{"formula": "Cu2TiCa", "sg": "P4/mmm, #123", "xc": "HSE12", "net magnetic moment μ [μB per atom]": 0.2}